First-principles data

r2SCAN gives the (110) facet of intermetallic Co3ZnGa2 in P4/mmm, No. 123 (outermost layer Co3ZnGa2, subsurface Co3ZnGa2) a surface energy of 1.65 J/m2.

r2SCAN gives the (101) facet of ClO3RbU in P2_1/m, No. 11 (outermost layer Cl (out of UCl), subsurface O, U (out of UCl) and O) a surface energy of 0.26 J/m2.

r2SCAN+rVV10 gives the (110) facet of NaCl-type thulium antimonide (outermost layer TmSb, subsurface TmSb) a surface energy of 1.37 J/m2.

r2SCAN predicts that the (001) facet of AsCu3S2Se2 in C2, No. 5 (outermost layer a half layer of Cu, subsurface Se) has a surface energy of 0.38 J/m2.

r2SCAN gives the (100) facet of intermetallic Y6PdZn5 in Immm, No. 71 (outermost layer Y6PdZn5, subsurface Y6PdZn5) a surface energy of 1.16 J/m2.

r2SCAN predicts that the (100) facet of cooperite (platinum(II) sulfide) (outermost layer a half layer of PtS2, subsurface Pt) has a surface energy of 1.10 J/m2.

r2SCAN predicts that the (110) facet of barium lanthanum palladium oxide BaLa2PdO5 in P4/mbm, No. 127 (outermost layer a half layer of Ba2O2, subsurface La) has a surface energy of 1.27 J/m2.

r2SCAN+U predicts that the (1-11) facet of rhodonite (CaMn4O15Si5) (outermost layer O, subsurface Mn (out of MnSiO2), O (out of MnO), Mn (out of MnO), SiO2 (out of MnSiO2), O and O) has a surface energy of 0.86 J/m2.

r2SCAN gives the (20-1) facet of zinc hafnium oxide Zn2HfO4 in C2/m, No. 12 (outermost layer O, subsurface Zn) a surface energy of 1.17 J/m2.

r2SCAN gives the (11-20) facet of copper chromium disulfide in R3m, No. 160 (outermost layer CuCrS2, subsurface CuCrS2) a surface energy of 0.76 J/m2.

r2SCAN gives the (105) facet of Ba2F2O2Zn in I4/mmm, No. 139 (outermost layer a half layer of O, subsurface BaF) a surface energy of 0.62 J/m2.

r2SCAN gives the (0001) facet of yttrium niobium sulfide YNb3S6 in P6_3/mcm, No. 193 (outermost layer a half layer of Y, subsurface 3 S) a surface energy of 1.09 J/m2.

r2SCAN predicts that the (110) facet of intermetallic Y2Pt6Al in C2/m, No. 12 (outermost layer Pt, subsurface Y) has a surface energy of 1.83 J/m2.

r2SCAN gives the (11-23) facet of N4O2Ti9 in P-3c1, No. 165 (outermost layer a half layer of O2N4, subsurface 9 Ti) a surface energy of 2.06 J/m2.

r2SCAN predicts that the (0001) facet of intermetallic Fe2Ga3 in P-3m1, No. 164 (outermost layer Ga, subsurface Fe) has a surface energy of 1.53 J/m2.

r2SCAN predicts that the (100) facet of silver copper tantalum sulfide AgCu2TaS4 in P-42m, No. 111 (outermost layer a half layer of Cu, subsurface 2 S) has a surface energy of 0.46 J/m2.